Simulation summary

According to r2SCAN+rVV10, monoclinic HgRb2Ge in C2/m, No. 12 has a mean atomic volume of 38.6 Å³ per atom. At the r2SCAN level, tetragonal Bi2Pd2TiCa in I-42d, No. 122 shows a mean atomic volume of 23.0 Å³ per atom. At the Boltzmann equation in r2SCAN level, Tb2Pd2O7 in Fd-3m (temperature: 300) shows a r2SCAN direction-averaged lattice thermal conductivity κL at room temperature of 11.6 W/(m K), a lowest principal lattice thermal conductivity at room temperature from the phonon Boltzmann equation with r2SCAN force constants of 11.56 W/(m K), a κL,max/κL,min at room temperature (r2SCAN, BTE) of 1.00, a r2SCAN BTE mode-averaged phonon linewidth normalized by frequency at room temperature of 1.50 % and a relative coherence contribution to the lattice thermal conductivity at room temperature (BTE, r2SCAN) of 4.00 %. At the r2SCANh level, ScGa7N8 in Cm shows a mean atomic volume of 11.7 Å³ per atom. At the HSE06+D3 level, trigonal BeMgP2S6 in P-31c, No. 163 shows a theoretical electronic band gap of 3.63 eV. At the Boltzmann equation in PET-MAD, on a structure that the potential relaxed and DFT didn't level, orthorhombic CoNaGeO4 in Pmmn, No. 59 (temperature: 300) shows a relative coherence contribution to the lattice thermal conductivity at room temperature (BTE, machine-learned potential) of 3.19 %, a 4ph share of the total scattering rate of heat-carrying phonons at room temperature (phonon BTE with an ML potential) of 8.2 %, a phonon mean free path at 50% cumulative lattice thermal conductivity at room temperature (BTE, machine-learning potential) of 24.9 nm, a lattice thermal conductivity κa at room temperature (Boltzmann transport, ML potential) of 3.32 W/(m K), a κph,b (300 K, MLIP + BTE) of 16.48 W/(m K) and a lattice contribution to the c-axis thermal conductivity at room temperature from Boltzmann transport theory with a machine learning potential (MLP) of 17.92 W/(m K). At the AMSET without the carriers' screening of phonons (r2SCAN's bands fitted to HSE06's, with spin-orbit coupling) level, rhombohedral NiHg3K2O6 in R-3, No. 148 (temperature: 600, bands: hse06, carriers: electrons, doping: 19) shows a μe (AMSET, 600 K) of 0.0 cm²/(V s), a μe (AMSET, 600 K, second-best axis) of 0.0 cm²/(V s), a relative contribution of polar optical phonons to electron scattering in the pure crystal at 600 K of 84 %, a 1/τ_POP (electrons, pure crystal, 600 K) of 533.2 per ps, a μn from AMSET at 600 K and 10¹⁹ electrons/cm³ of 0.0 cm²/(V s) and an electrical conductivity at an electron concentration of 10¹⁹ cm⁻³ and 600 K (AMSET) of 1 S/cm. At the r2SCAN+rVV10 level, Pd3As2Se4 in C2/c (temperature: 300) shows a κL along the highest-κ direction at room temperature (r2SCAN, BTE) of 13.86 W/(m K), an isotopically pure average lattice thermal conductivity at room temperature (r2SCAN, BTE) of 9.01 W/(m K), a four-phonon scattering fraction for heat-carrying modes at room temperature from the Boltzmann transport equation with r2SCAN of 10.1 %, a mean free path above which phonons carry half of the heat at room temperature (Boltzmann transport, r²SCAN) of 50.6 nm, a κ_lat along the a axis at room temperature from the phonon Boltzmann equation in r2SCAN of 2.62 W/(m K) and a κph(300 K) parallel to b from the Peierls–Boltzmann equation at the r²SCAN level of 11.08 W/(m K).